Simulation summary

Mn3NiSn8 [P422, No. 89] by BEEF-vdW (remark: not the ground state; doubtful: it includes the strain energy of another functional's geometry) -> energy of mixing ΔE_mix (reference states: NiSn2 and MnSn2, both in space group I4/mcm) 19.90 meV/atom